First-principles data

- 4H-carborundum, phosphorus–scandium defect pair (P_{Si}–Sc_{Si}), 4H polytype, charge +1, spin 1/2, on the quasi-cubic site of Si and the quasi-cubic site of Si, about C1 symmetry, nucleus: Si with 4 C at 1.86 to 1.90 Å, 1.88 Å from the atom with the most spin: PBEsol on HSE06 geometries net spin on the atom (in its Voronoi cell) 0.009 electrons
- Al0.75Sc0.25N in the zinc blende structure with titanium occupying 8.33% of the cation sites and carbon 8.33% of the anion sites, unstressed, disorder represented by a single Al32Sc12Ti4C4N44 quasirandom cell: r²SCAN+rVV10 volume per cation site 23.14 Å³
- initially unpassivated GaAs(110) with bromine adsorbed to an areal density of 1.5 atoms/nm², surface area of 1.35 nm² per cell: HSE06//r²SCAN+rVV10 (remark: r2SCAN+rVV10 missed its lab check on level shifts) shift of the vacuum level from the unmodified surface (against the potential deep in the slab) 0.40 eV
- gas-phase reaction ScCl3(py) → ScCl3 + pyridine, py: pyridine: a collision-limit estimate on PBE0-D3(BJ) (remark: not checked against measurements) log10 of an upper bound on the high-pressure rate constant in s⁻¹ (200 °C) -0.3, log10 of an upper bound on the high-pressure rate constant in s⁻¹ (300 °C) 2.9, log10 of an upper bound on the high-pressure rate constant in s⁻¹ (400 °C) 5.1